Calculated properties

ScInYN$_3$ (P$\bar{3}$m1, trigonal), C$_{N}$ (next to 6 In), 16.7% C by LDA (VWN) => computed HOMO-LUMO gap 0.000 eV
Si2GeSn (Pm), Pb substituting for Sn (next to 3 Ge and 1 Si), under +1.5% of biaxial strain in the (010) plane ({11-20} on the underlying hexagonal axes), 25% Pb by HSE06 (remark: doubtful: the step to a band edge, which was taken from another method's bands, may not hold here) => computed HOMO-LUMO gap 0.000 eV